First-principles data

ZrSe$_2$ bilayer with antiparallel layers shifting laterally from AbC AcB to AbC BaC stacking order, under 1 GPa of vertical compressive stress, atomic planes lettered upward, capitals mark anions by rev-vdW-DF2 (remark: not checked against measurements; sensitive to the choice of valence shells) → activation energy for interlayer sliding 19.18 meV per unit cell, interlayer sliding barrier per unit area 1.560 meV/Å^2, peak shear stress between the layers 360 MPa
Ru (0001), bare, reaction [C4H9S]* + AlCl3 → Cl* + [C4H9S]AlCl2* at a full inhibitor layer of butanethiol (bound by BuSH → C4H9S* + ½ H2; 5.7 per nm²), less one molecule per cell,, lateral cell area: 1.57 nm² by r2SCAN+rVV10 (remark: not checked against measurements; a higher saddle may lie on the way; an unconfirmed saddle) → transition-state energy relative to the separated reactants -1.48 eV, ΔE‡ (from the adsorbed state) 0.72 eV
substitutional Cl at the O site in low-density amorphous InGaZnO$_4$ (ρ = 4.75 g/cm³), nearest neighbors of the original O atom: Ga (1.88 Å), In (2.10 Å), In (2.22 Å), Zn (2.48 Å) by HSE06 (remark: a learned potential made the glass; not checked against measurements; one site in one model; may include the glass's own relaxation; includes a lasting rearrangement of the glass) → (+/−) charge transition level below the CBM -0.01 eV
(NH$_2$ + H)/Si(100)-(2×1) (one pair on each dimer, every NH$_2$ on the same side of the row), etch step (*Si)2(*SiH)Si(NH2) + HF(g) + H2O(g) → (*Si)(*SiH)SiF(NH2) + *SiH + H2O(g) (HF breaking the Si-Si back bond, with H2O as the proton's relay), periodic slab with a lateral area of 1.18 nm² by HSE06-D3(BJ)//r2SCAN+rVV10 with a ωB97M-V cluster correction (remark: not checked against measurements) → E$_{coads}$ (both molecules before reaction, negative when bound) -1.24 eV, relative energy of the separated products (separated reactants = 0) -0.77 eV, reaction energy before product desorption (relative to isolated reactants) -1.10 eV
isolated slab with 6 metal-atom layers built from bulk P42/nmc ZrO$_2$ in the (110) orientation, ε$_∥$ = +3% (biaxial), both faces clean, symmetry constraints on, (hkl) in the 3.6 × 3.6 × 5.2 Å setting by LDA on r2SCAN+rVV10 geometries (remark: not checked against measurements) → E$_{rel}$ of the parent bulk at equal strain (ref. unstrained bulk m-phase, P21/c) 185.7 meV per cation
otherwise H-covered Si(001)-2×1, with one Sb atom in the nearest like top site that isn't bonded to the site, reaction Cl* + H* → HCl(g) (recombinative desorption) at neighbouring atoms of two dimers in one row (Si-Cl and Si-H), no H on Sb, 2.36 nm² cell by rev-vdW-DF2//r2SCAN+rVV10 (remark: not checked against measurements) → energy change of reaction, final state = separated products 3.10 eV, reaction energy, final state = products on the surface before desorption 2.92 eV, desorption energy of the gaseous product 0.18 eV
3C-carborundum in F$\bar{4}$3m, Mo on the C site (Mo$_{\mathrm{C}}$), defect charge +2, Mo relaxes away from the ideal site by HSE06 (remark: from a small supercell, whose images affect the defect strongly) → distance r(Mo–Si) to the 3 nearest Si atoms adjacent to Mo or to its site before relaxation 2.25 angstrom, Mo–Si bond-stretching force constant k (3 closest Si among the neighbours of Mo and of its original site) 18.3 eV/Å², distance r(Mo–C) to the 3 nearest C atoms adjacent to Mo or to its site before relaxation 2.34 angstrom, Mo–C bond-stretching force constant k (3 closest C among the neighbours of Mo and of its original site) 5.7 eV/Å², Mo–Si distance (4th nearest Si among the neighbors of Mo and of its original site) 2.71 angstrom, k$_{stretch}$(Mo–Si) for the 4th closest Si to Mo among those adjacent to it or to its initial site 4.1 eV/Å²
removal of OH from gaseous SnH(OH)3 to leave SnH(OH)2 by CCSD(T)//ωB97X-D3(BJ) (remark: not checked against measurements) → ΔE$_{diss}$(0 K) 4.01 eV
Br_Zr in ZrSi$_2$(021) (Si-terminated, site depth 4.3 Å), axes c < a < b, Br relaxes off the site by rev-vdW-DF2 (remark: metastable, as a structure with a displaced host atom lies lower) → height h of Br above the top atoms of the bare surface -4.61 angstrom, off-site displacement of Br 1.01 angstrom, d$_{min}$(Br–Si) 2.55 angstrom, net charge on bromine (Bader partitioning) -0.63 e, maximum host-atom displacement Δr$_{max}$ 0.64 angstrom
polar orthorhombic (Pca21) Hf0.5Zr0.5O2 with Mg on 3.12% of the cation sites and compensating vacancies on 1.56% of the O sites, stress-free, one quasi-random Zr16Hf15MgO63 cell, uniform polarization reversal with the polar and spacer layers swapping roles by r2SCAN (remark: the same calculation in r2SCAN+rVV10 missed its lab check; another path to the same state is lower; real films switch at far lower fields) → intrinsic coercive field from the maximum slope of the switching path, forward 14.2 MV/cm, backward intrinsic coercive field (maximum-slope estimate from the switching path) 11.7 MV/cm
the reaction CHCHC(O)CHCHC* → CCHCHC(O)CHC* + H* on Mo(110) by rev-vdW-DF2 → C-H separation at the saddle point for the dissociating bond 1.57 angstrom, absolute value of the transition-state imaginary frequency, frozen slab 1095 cm-1, net Bader charge of the adsorbate at the transition state -2.66 e, ZPVE correction to the forward barrier height -0.14 eV
silanol-terminated SiO$_2$(101) in the α-cristobalite structure, α$_{OH}$ = 4.9 OH/nm² (single silanols only), reaction O-WF5* + Si2H6 → O-WHF4* + SiH2(SiH3)F (ligand swap with a co-reactant; following O-H* + WF6 → O-WF5* + HF; the grafted W is bonded to one O of the surface), 1.63 nm² slab cell by HSE06-D3(BJ)//r2SCAN+rVV10 (remark: not checked against measurements) → transition-state energy relative to the adsorbed state 1.09 eV, transition-state energy relative to the separated reactants 0.65 eV, E$_a$,rev (from adsorbed products) 0.71 eV, overall activation energy, largest rise from any state to a later one, with desorption included 1.09 eV
reaction ring-C6* → chain-C6* on Si-terminated IrSi(011) (axes b < a < c), chain-C6: a chain of bare carbon atoms, ring-C6: a ring of bare carbon atoms by harmonic transition-state theory on r2SCAN+rVV10//rev-vdW-DF2 (remark: the same calculation in rev-vdW-DF2 missed its lab check on barriers) → log10 k$_{fwd}$ (s⁻¹) at 200 °C 4.2, log10 k$_{fwd}$ (s⁻¹) at 300 °C 5.9, log10 k$_{fwd}$ (s⁻¹) at 400 °C 7.1, log10(k_−1/s⁻¹), reverse step, T = 300 °C 4.3
chlorinated rutile TiO2(110), with 2.6 terminal Cl and 2.6 bridging Cl per nm², etch step *TiCl + *O + HF(g) + HF(g) → *TiCl-F + *O-H + HF(g) (HF splitting its H-F bond over TiCl and O, with a second HF as the proton's relay), 1.15 nm² cell by r2SCAN+rVV10 (remark: not checked against measurements; includes the strain of a crowded layer; sensitive to the slab's thickness) → E$_{coads}$ of both molecules before reaction (negative if bound) -1.46 eV
Pca2_1 HfO$_2$:Mo with 6.25% Mo and 3.12% charge-compensating vacancies, both on the cation sublattice, cell and ions relaxed to zero stress, single Hf$_{29}$Mo$_2$O$_{64}$ SQS cell by r2SCAN+rVV10 (remark: not checked against measurements) → mean optical dielectric constant 4.95
Pca2₁ ZrO$_2$ with 3.12% Sr on cation sites, compensated by vacancies on 1.56% of O sites, coherently strained (111) film, 0% biaxial, disorder represented by one Zr$_{31}$SrO$_{63}$ quasirandom cell, single ferroelectric domain, 1-axis long, 3-axis parallel to the fluorite-referenced polarization by r2SCAN+rVV10 (remark: not checked against measurements) → elastic constant C$_{44}$ 84 GPa, elastic constant C$_{55}$ 81 GPa, elastic constant C$_{66}$ 113 GPa
O interstitial in 5:1:6 (In:Ga:Zn) amorphous In-Ga-Zn oxide, at a site where it rests at charge 0 as a peroxide ion, with O bonded to Ga at 1.88 Å, In at 2.37 Å, and O bonded to Zn at 2.01 Å, Zn at 2.12 Å, In at 2.36 Å, Fermi level at the conduction band minimum, against ½O2 by r2SCAN (remark: a learned potential made the glass; not checked against measurements, and a related check on crystals missed; one site in one model; includes a lasting rearrangement of the glass) → E^f (q = -2) -0.40 eV
gaseous SiH3(hfac), name: (hexafluoroacetylacetonato)silane by ωB97X-D3(BJ) → zero-point vibrational energy (ZPVE) 2.564 eV
otherwise H-passivated Si(001)-2×1 surface, reaction SiCl3* + H* → SiCl2* + HCl(g) (elimination from an adsorbed fragment; the group's Cl leaves with the other site's H, and its Si atom bonds to that site) at the two atoms of one dimer (Ge-SiCl3 and Ge-H), 2.36 nm² slab cell by rev-vdW-DF2//r2SCAN+rVV10 (remark: not checked against measurements) → energy change of reaction, final state = separated products 1.98 eV, reaction energy, final state = products on the surface before desorption 1.75 eV, desorption energy of the gaseous product 0.23 eV
single gas-phase pair of neutral Se and La atoms, lowest state found, referenced to the free atoms by scalar-relativistic LDA (remark: not checked against measurements) → two-body interaction energy at 0.7 Å separation 905.4 eV, two-body interaction energy at 0.8 Å separation 542.4 eV, two-body interaction energy at 0.9 Å separation 338.9 eV, two-body interaction energy at 1 Å separation 221.3 eV, two-body interaction energy at 1.1 Å separation 148.0 eV, two-body interaction energy at 1.2 Å separation 99.41 eV
a-InGaZnO (In:Ga:Zn = 3:1:1), In atom (bonded to 6 O; to 5 O without the defect; 2.79 Å from the defect) at interstitial H (charge +1; as a hydroxyl; nearest metals In at 2.5 Å, Zn at 2.6 Å, In at 2.8 Å, In at 2.8 Å and Zn at 2.8 Å) by HSE06 on r2SCAN geometries (remark: such values missed their lab check, which had only other elements; a learned potential made the glass; includes a lasting rearrangement of the glass; the sign means little, as η is near 1) → C_Q (e²qQ/h) of ¹¹⁵In -113 MHz
elementary step TaNI$_2$* → TaI$_2$* + N* over the nitrogen-terminated (10$\bar{1}$1) facet of ε-phase TaN by rev-vdW-DF2 (remark: this method puts whole depositions too far uphill) → reaction energy with each species adsorbed separately 0.96 eV
gaseous FeI by PBE0-D3(BJ) (remark: a ground state's spin is unsure) → dipole moment μ 4.43 D, HOMO energy level -5.54 eV, calculated HOMO–LUMO gap 2.39 eV, zero point energy 1.5 kJ mol⁻¹, molar entropy under standard conditions of pressure, 298 K 268 J/(mol K), harmonic wavenumber of the strongest infrared band 258 cm-1
TiCl$_2$* + H* → TiCl* + HCl* on the Si-terminated TiSi(210) surface (b < c < a) by harmonic transition-state theory on RPBE//rev-vdW-DF2 (remark: a stray imaginary mode, so a lower structure may lie near; no saddle was found on the path) → log10 k$_{fwd}$ (s⁻¹ per site, unit coverages) at 200 °C -9.6, log10 k$_{fwd}$ (s⁻¹ per site, unit coverages) at 300 °C -5.0, log10 k$_{fwd}$ (s⁻¹ per site, unit coverages) at 400 °C -1.8, log10 of the reverse rate coefficient in s⁻¹ per surface site at 300 °C, for unit coverages of the reacting species 12.4
ordered Hf$_{0.5}$Zr$_{0.5}$O$_2$ in Pc, interstitial N atom (N$_{\mathrm{i}}$), polar orthorhombic phase, Hf and Zr in alternate (001) planes, charge +2, spin 1/2, about C1 symmetry, nucleus: N with 2 O at 1.31 to 1.37 Å, 1 Zr at 2.16 Å and 1 Hf at 2.37 Å, part of the defect and with the most spin by HSE06 → integrated p spin density inside the atomic PAW sphere 0.428 electrons
antipolar Pbca phase of HfO$_2$, coherent with the (111) plane of the polar phase at +2% biaxial strain, in its own most stable orientation by r2SCAN (remark: not checked against measurements) → minimum pseudocubic lattice parameter 5.060 angstrom, intermediate pseudocubic lattice parameter 5.100 angstrom, length of the longest pseudocubic cell edge 5.278 angstrom
monoclinic β-Ga$_2$O$_3$ (C2/m) with 2.78% of the O atoms replaced by Br (1.6×10²¹ cm⁻³), periodic array of neutral dopants, site beside 3 Ga (1 of them tetrahedral), at the undoped r2SCAN lattice, no spin-orbit coupling by TASK on r2SCAN geometries (remark: the same calculation in HSE06 missed its lab check; forms that distort the whole host were lower) → calculated ΔE$_g$ (undoped host, same electron density, jellium background) -0.056 eV, upward shift of the absorption onset energy (pristine host, same electron density, uniform neutralising background) 1.247 eV, optical effective mass for the same electron doping modelled by a uniform neutralising background instead of dopants 0.490 m_e, unscreened plasma frequency of the undoped host with the same number of electrons in a jellium background 2.11 eV
hydrogen interstitial near the heterointerface of an amorphous Al$_2$O$_3$ film on amorphous InGaZnO$_4$, distance to interface 1 = 0.8 Å, in a-InGaZnO$_4$, CN(O) = 1 at q = +1, CN(Ga) = 1 and CN(Zn) = 1 at q = -1 by HSE06 (remark: one site in one model; one charge is only metastable; this method missed its lab check; includes rebonding) → ΔQ (+1/-1) 17.1 amu^½ Å
the product complex of the gas-phase protolysis Ni(CH2CHCH2)Cp + HCOOH → Ni(HCOO)Cp + CH3CHCH2, singlet by ωB97M-V//ωB97X-D3(BJ) (remark: not checked against measurements) → enthalpy change from the free reactants at 298 K -57.8 kJ mol⁻¹
single gas-phase pair of neutral P and Pd atoms, lowest state found, referenced to the free atoms by scalar-relativistic Hartree-Fock (remark: not checked against measurements) → two-body interaction energy at 0.25 Å separation 7494.0 eV, two-body interaction energy at 0.3 Å separation 4959.9 eV, two-body interaction energy at 0.35 Å separation 3457.1 eV, two-body interaction energy at 0.4 Å separation 2430.9 eV, two-body interaction energy at 0.45 Å separation 1737.7 eV, two-body interaction energy at 0.5 Å separation 1274.7 eV
the L12 Al3Sc(111) / 8.1 O atoms per nm² / L12 Al3Sc(111) junction, listed from the bottom up, close-packed rows parallel, the two leads aligned by r2SCAN (remark: an idealized interface; a lower structure may exist) → mean Bader partial charge of O in the interlayer -1.81 e, nearest-neighbor O-Al distance (shortest) 1.79 angstrom, nearest-neighbor O-Sc distance (shortest) 2.05 angstrom
aluminium nitride (AlN) in P6$_3$mc, primary knock-on nitrogen atom, wurtzite (B4), 4-fold coordinated by Al, 192-atom box at 0 K, initial momentum tilted about 3° from [0001] and 69° from the bond vector toward a neighbor, with the Al atom 3.1 Å ahead lying 0.2 Å off the recoil axis, one simulation with 74 eV transferred to the struck atom by r2SCAN molecular dynamics → PKA displacement at t = 25.91 fs 2.27 angstrom, PKA displacement at t = 38.98 fs 2.77 angstrom, PKA displacement at t = 60.11 fs 3.32 angstrom, PKA displacement at t = 86.79 fs 3.55 angstrom, PKA displacement at t = 131.58 fs 3.58 angstrom, PKA displacement at t = 195.49 fs 3.50 angstrom